With r2SCAN+U, we obtain for YBiFe$_{2}$O$_{6}$ in R3 a square root of the c-axis mean-square displacement (MSD) of O at 298 K of 0.090 Å and an rms thermal displacement of O atoms normal to the c axis at 298 K of 0.081 Å.